Computed values

| Crystal | Space group | Theory | Remark | Result |
|---|---|---|---|---|
| K2CaCdP2 | P-4m2, no. 115 | r2SCAN | doubtful | hole mass (harmonic mean over directions) 0.959 m_e |
| Rb2AgZrOF5 | I4mm | LDA | - | hole mass (harmonic mean over directions) 1.506 m_e |
| YScAl2N4 | R3m, no. 160 | r2SCAN | - | hole mass (harmonic mean over directions) 0.431 m_e |
| InGaSSe | Pmn21, no. 31 | PBEsol | - | hole mass (harmonic mean over directions) 0.453 m_e; shear modulus (Hill average) 22.94 GPa; Young's modulus (Hill average) 55.68 GPa; Poisson's ratio (Hill average) 0.213; longitudinal speed of sound in a polycrystal 3.419 km/s; transverse speed of sound in a polycrystal 2.064 km/s |
| SrCaTiPtO6 | I-4, no. 82 | r2SCAN | doubtful: two programs disagree under PBEsol | hole mass (harmonic mean over directions) 1.935 m_e |
| ScAuSe2 | R3m | HLE17 | - | hole mass (harmonic mean over directions) 0.425 m_e |
| RbScMnCl6 | P312, no. 149 | PBEsol | doubtful | hole mass (harmonic mean over directions) 5.443 m_e |
| K2PbSe2 | P-3m1 | r2SCAN | doubtful | hole mass (harmonic mean over directions) 1.522 m_e |
| AlGeTe3 | P-31m, no. 162 | rVV10 | doubtful | hole mass (harmonic mean over directions) 0.542 m_e |
| Ga6AsP3Sb2 | P1, no. 1 | PBEsol | - | hole mass (harmonic mean over directions) 0.105 m_e; shear modulus (Hill average) 42.50 GPa; Young's modulus (Hill average) 105.8 GPa; Poisson's ratio (Hill average) 0.244; Vickers hardness (empirical estimate) 6.418 GPa |
| Cs3K3Br2ClI3 | Cm, no. 8 | r2SCAN | doubtful | hole mass (harmonic mean over directions) 1.669 m_e |
| CdPb3Ga4O10 | P1, no. 1 | r2SCAN | doubtful | hole mass (harmonic mean over directions) 2.386 m_e |
| ZnSc4P4S | R3m, no. 160 | r²SCAN+SOC | - | hole mass (harmonic mean over directions) 2.429 m_e |
| SrAl4S7 | C2/c | r2SCAN | doubtful | hole mass (harmonic mean over directions) 1.032 m_e |
| In4GaAs4Sb | R3m, no. 160 | HSE06 | doubtful: the gap is so narrow that the bands may be inverted | hole mass (harmonic mean over directions) 0.061 m_e |
| CaWSeO3 | P1, no. 1 | optB88-vdW | doubtful | hole mass (harmonic mean over directions) 0.982 m_e |